DFT results

Task: estimate the DFT (r2SCAN) result for hexagonal WRe2N (P-6m2).
Answer: total magnetic moment per atom 0.00 μB/atom

Task: estimate the DFT (r2SCAN) result for the tetragonal CaAg2Si2(112) surface (P4/nmm).
Answer: vacuum work function 4.15 eV

Q: What does DFT (PBEsol) give for LaAl2Si2 (P-3m1)?
A: The mean atomic volume is 21.2 Å³ per atom.

Q: What does DFT (r2SCAN) give for hexagonal Sc2TaB6 (P6/mmm)?
A: The formation energy from the elements is -0.96 eV/atom.

Task: estimate the DFT (r2SCAN) result for Zn2Ga2O5 (R3m).
Answer: mean atomic volume 10.9 Å³ per atom

Q: What does r²SCAN+U+rVV10 give for LiCuO2 (C2/m)?
A: The mean atomic volume is 9.1 Å³ per atom.

Task: estimate the HSE06+D3 result for rhombohedral NaLaSn3Te5 (R3m).
Answer: computed Eg 0.50 eV

Q: What does DFT (r2SCAN) give for trigonal Co2GaGe2 (P-3m1)?
A: The r2SCAN electron-phonon resistivity at 300 K in the lowest-resistivity direction, including any SOC correction is 10.45 μΩ cm.

Q: What does r²SCAN+rVV10, averaged at 300 K give for Ca2PbS3 (P-3m1)?
A: The average hole effective mass is 0.48 m0.

Task: estimate the B3LYP, of the electrons alone, at long wavelengths result for LiAl(CN2)2 (I-42d).
Answer: birefringence δ 0.456 and refractive index 1.658

Task: estimate the r²SCAN+rVV10 result for tetragonal LaBiOSe2 (P4/nmm).
Answer: mass density 6.96 g/cm³, E_hull (compound itself excluded from the hull) -5 meV per atom and atomization energy per atom 4.93 eV/atom

Task: estimate the HSE06+TS (on r²SCAN+D4's structures) result for 2H-tungsten(IV) sulfide (scheme: MBD-FI, parts: layers).
Answer: HSE06+TS exfoliation energy 34.3 meV/Å²